RPBE//r²SCAN+rVV10 gives the reaction GeH3(g) + H* → GeH4(g) (abstraction by a radical) at a surface Ge atom next to Ge on hydrogen-covered Si(001) with a (2×1) reconstruction (computational cell spanning 2.36 nm^2) (remark: not checked against measurements) a reaction energy (from the separated reactants to the separated products) of -0.59 eV, a reaction energy (from the separated reactants to the adsorbed products, before desorption) of -0.42 eV and a desorption energy of the gaseous product of -0.17 eV.
RPBE//r²SCAN+rVV10 gives the removal of one surface atom as SiBr(g) on initially bare 4H-SiC(11-20), after adsorbing 0.9 HBr per nm² (1.07 nm² cell) (remark: not checked against measurements; an upper bound) a removal energy (at the easiest site found, with any ligands taken from the surface) of 7.16 eV.
PBEsol predicts that polar orthorhombic (Pca21) Hf₀.₅Zr₀.₅O₂ with Y on 6.25% of the cation sites and Ta on 6.25% of the cation sites ((001) film, -2% biaxial strain, Hf₁₄Zr₁₄Y₂Ta₂O₆₄ SQS cell, homogeneous polarization switching with polar and spacer layers interchanged) (remark: the same calculation in r2SCAN+rVV10 missed its lab check; real films switch at far lower fields) has an intrinsic coercive field from the path's steepest slope (forward) of 13.5 MV/cm and an intrinsic coercive field from the path's steepest slope (backward) of 13.6 MV/cm.
rev-vdW-DF2 gives the reaction Ru(C2H5)Cp(CO)2* → Ru(CH3CH)Cp(CO)2* + H* on Ru(0001) precovered with 5.0 O per nm² (periodic surface cell of 1.59 square nanometres) (remark: this method missed its lab check on clean surfaces' barriers) an activation barrier from the adsorbed reactant of 0.50 eV.
r²SCAN+rVV10//rev-vdW-DF2 predicts that the reaction SiH2I2* → SiHI2* + H* on Si-terminated PtSi(011) (axes b < a < c) precovered with 10.1 F per nm² (1.58 nm² cell) (remark: the same calculation in rev-vdW-DF2 missed its lab check on clean surfaces' barriers; the layer has a lower arrangement that the search missed; the surface itself rearranges; counts from the reactant's rearranged layer; the top may be too high, as its layer is in a higher form than the reactant's; may include a further rebuilding of the surface; it binds differently on the clean surface) has an energy of the transition state less that on the clean surface, both relative to the gas of 0.05 eV.
r²SCAN+rVV10 predicts that Cu_2 on clean distorted-cubic TaN(100) (lowest-energy isomer identified, without surface reaction) (remark: this method missed its lab check; the slab's magnetism may be an artefact; a cluster changed between flat and heaped in this method; the heaped form may be barely stable, or a saddle; a soft, vacancy-free slab, unlike the real crystal) has a binding energy per atom against isolated adatoms (positive if bound) of 0.43 eV and an energy to detach one atom as an isolated adatom of 0.85 eV.
r²SCAN+rVV10//rev-vdW-DF2 gives Cp2MoH2(ads) → CpMoH2(ads) + Cp(ads) on Mo(321) with 10.8 O/nm² preadsorbed (periodic surface cell of 1.67 square nanometres) (remark: the same calculation in rev-vdW-DF2 missed its lab check on clean surfaces' barriers; the saddle has no imaginary mode on a rigid slab) an energy of the transition state relative to the gas-phase reactant of -2.47 eV and an energy of the transition state less that on the clean surface, both relative to the gas of 2.59 eV.
r2SCAN predicts that an O atom (bonded to 3 In and 1 Zn; 2.65 Å from the defect) at an O vacancy holding two H (charge +2; as one H on metal and a hydroxyl; the missing O was bonded to 2 In and 1 Zn; nearest metals Zn at 1.9 Å, In at 2.3 Å, In at 2.5 Å, Zn at 2.7 Å and In at 3.4 Å) in amorphous In-Zn-O with In:Zn = 5:1 (remark: such values missed their lab check; a learned potential made the glass) has a quadrupole coupling C_Q of ¹⁷O of 2.22 MHz and a field-gradient asymmetry η of 0.26.